Calculated properties

monoclinic Au$_{6}$InSn$_{2}$ (space group No. 12)
functional: BEEF-vdW
remark: doubtful: it includes the strain energy of another functional's geometry
heat of formation: 0.0 eV per atom

monoclinic CrAsS$_{2}$ (space group No. 12), on the lattice of CrSbS2
functional: HSE12s
calculated VBM–CBM gap: 0.0 eV

monoclinic Co$_{3}$NiAl$_{2}$ (space group No. 8), +1.6% biaxial strain in the (100) plane
functional: OFR2
magnetic moment per atom: 0.6 μB per atom

hexagonal Ta$_{4}$V$_{3}$ (space group No. 191)
functional: DFT-HSE06
bulk modulus B$_{0}$: 212 GPa